Computed values

Formula & Space group & Case & Theory & Elastic strain energy per atom at a shear strain of 1.4% [meV/atom] & Elastic strain energy per atom at a shear strain of 3.5% [meV/atom] & Elastic strain energy per atom at a shear strain of 7% [meV/atom] & Elastic strain energy per atom at a shear strain of 10.5% [meV/atom] & Elastic strain energy per atom at a shear strain of 12.2% [meV/atom] & Elastic strain energy per atom at a shear strain of 14% [meV/atom] \\
\hline
silver & No. 225 & in shear on (110) along [1-10], other stresses relaxed & r2SCAN & 0.2 & 0.9 & 3.7 & 8.0 & 10.5 & 13.2 \\